Computed values

| crystal | space group | system | functional | remark | formation energy per atom [eV per atom] |
|---|---|---|---|---|---|
| FeCoPtNi | Pmmm | - | r²SCAN | doubtful: it includes the strain energy of another functional's geometry | -0.22 |
| SnTaVS₆ | - | two-dimensional (2D) nanosheet | GGA-PBEsol | doubtful: it includes the strain energy of another functional's geometry | -0.70 |
| Al2PAs | Pmm2 | - | PW91 | - | -0.60 |
| Al₂TeS | Fmmm | - | GGA-PBEsol | - | -0.33 |
| Ti₄Se₄TeS₃ | - | two-dimensional (2D) nanosheet | GGA-PBEsol | - | -1.14 |
| PdAs2 | C2/c | - | PET-OMat-S (machine-learned potential) | - | -0.26 |
| PtInAl₂ | P3̄m1 | - | GGA-PBEsol | - | -0.46 |
| NbBGe₂ | R3m | - | GGA-PBE | - | 0.15 |
| LuGaO₃ | I4/mcm | - | PW91 | doubtful: it includes the strain energy of another functional's geometry | -2.57 |
| Ag2Ta8O21 | C2/m | - | r²SCAN | - | -2.81 |
| HfZrN2 | P3m1 | - | AM05 | doubtful: it includes the strain energy of another functional's geometry | -1.87 |
| alpha-PbSnF₄ | P4/nmm | - | rVV10 | - | -2.45 |
| Mo3Nb2Cr3N8 | Pm | - | r²SCAN | not the ground state; doubtful: it includes the strain energy of another functional's geometry | -0.68 |
| Tl₂ZnTiS₄ | C2/m | - | MACE-MPA-0 (machine-learned potential) | - | -0.74 |
| Fe3C2Ge | P63/mmc | - | PET-OMat-S (machine-learned potential) | - | 0.18 |
| HfMoN2 | P-6m2 | - | r²SCAN+rVV10 | doubtful: it includes the strain energy of another functional's geometry | -1.09 |
| Ti2MnFe | P4/mmm | - | MACE-MPA-0 (machine-learned potential) | - | -0.36 |
| LiNi | Pm3̄m | - | r²SCAN | doubtful: it includes the strain energy of another functional's geometry | 0.27 |
| VWN₂ | P3̄m1 | - | PET-OMat-S (machine-learned potential) | - | -0.71 |
| MgB₂C₂ | Pnnm | - | GGA-PBEsol | - | -0.15 |
| Ag₃In₂Sn | P4/mmm | - | LAK | doubtful: it includes the strain energy of another functional's geometry | 0.14 |
| CuAuGa₂Se₄ | I4̄ | - | GGA-PBEsol | - | -0.38 |
| Ti₃TaSi₈ | Cm | - | LDA | doubtful: it includes the strain energy of another functional's geometry | -0.59 |
| RuPtNi₂Al₄ | R3̄m | - | GGA-PBE | - | -0.74 |